Calculated properties

ordered Cd0.5Zn0.5Rh [Fm-3m] / DFT (r2SCAN) / D(E) averaged from about 0.2 eV below to about 0.2 eV above E_F: 0.673 states/eV per atom
SrMg4Sc [F-43m], +1.6% uniaxial deformation along [110] / DFT-PBEsol (remark: without LO-TO splitting) / highest phonon wavenumber at q = 0 (without LO–TO splitting): 319 cm-1
Ag5In [C2/m] / PET-OMat-S (machine-learned potential) (remark: without LO-TO splitting) / highest phonon wavenumber at q = 0 (without LO–TO splitting): 151 cm-1
La2Ru3Pt [R-3m] / DFT-PBEsol (remark: without LO-TO splitting) / highest phonon wavenumber at q = 0 (without LO–TO splitting): 235 cm-1
SrSn2S3 [P-3m1] / DFT (r2SCAN) / ΔE_f: -1.05 eV atom⁻¹
GaAlBP3 [Imm2] / AFQMC / cohesive energy of the solid: 4.232 eV atom⁻¹
YRh2B2 [Fddd] / DFT-PBEsol / D(E) averaged from about 0.2 eV below to about 0.2 eV above E_F: 0.430 states/eV per atom / Voigt–Reuss–Hill shear modulus: 41.62 GPa / Young's modulus (Voigt–Reuss–Hill average): 116.3 GPa / Poisson's ratio (Voigt–Reuss–Hill average): 0.397 / longitudinal wave speed c_L in a polycrystal: 5.702 km/s / polycrystalline shear wave velocity: 2.355 km/s
Cs2PdS2 [Immm] / hybrid DFT (HSE06) / V/N: 29.4 Å^3/atom
Y2ZrC2N [C2/m] / DFT (LDA) / D(E) averaged from about 0.4 eV below to about 0.4 eV above E_F: 0.422 states/eV per atom
Ti2NbSn [Ama2], in the unit cell of Ti2VSn / WC (remark: doubtful: the average over energy may be far from the value at the Fermi level itself, and can even change the other way) / D(E) averaged from about 0.2 eV below to about 0.2 eV above E_F: 1.447 states/eV per atom
Li2CdSnS4 [I-42m] / PBEsol+D3(BJ) (remark: without LO-TO splitting) / highest phonon wavenumber at q = 0 (without LO–TO splitting): 448 cm-1
GaAlB3N5 [R3m], +0.75% biaxial strain in the (0001) plane / DFT (r2SCAN) / V/N: 8.0 Å^3/atom
Sc2Co2MnFeGe4 [C222] / PBEsol+SOC (remark: not the ground state; doubtful: the result may owe much to the strain of another method's geometry) / magnetic moment: 0.51 Bohr magnetons per atom
ordered CsNa1.5Li0.5Sb0.5As0.5 [Pm] / DFT-PBEsol / lowest zone-centre optic mode frequency (negative when imaginary): 30.76 cm-1
Ti3S5Se [P3m1] / r2SCAN+D3(BJ) / ΔE_f: -1.38 eV atom⁻¹
VCrNi10 [C2/m] / N12 / ΔE_f: -0.08 eV atom⁻¹